DFT results

Within r2SCAN+rVV10, the reaction [C6H12BO2]* + Ru(EtCp)2 → EtCp* + [C6H12BO2]Ru(EtCp)* (Ru(EtCp)2 = bis(ethylcyclopentadienyl)ruthenium) at a full inhibitor layer of pinacolborane (bound by HBpin → BC6H12O2* + ½ H2; 2.5 per nm²) on clean (0001) surface of ruthenium (simulation cell cross-section 1.57 nm²) (remark: not checked against measurements; from a constrained structure, not a true saddle) is found to have an apparent activation energy relative to the separated reactants of 5.60 eV and an activation energy from the adsorbed state of 6.25 eV. Within r2SCAN+rVV10, the reaction Ru(tmm)(CO)3 → C7H5O3Ru* + H* (by C-H scission; Ru(tmm)(CO)3 = tricarbonyl(trimethylenemethane)ruthenium) at a full inhibitor layer of aniline (bound by aniline → C6H6N* + ½ H2; 2.7 per nm²) on clean (110) surface of tungsten (simulation cell cross-section 1.48 nm²) (remark: not checked against measurements; an unconfirmed saddle) is found to have an apparent activation energy relative to the separated reactants of 0.81 eV, an activation energy from the adsorbed state of 1.53 eV and an increase in TS energy caused by the inhibitor, relative to the uninhibited surface, each at its best site of 6.59 eV.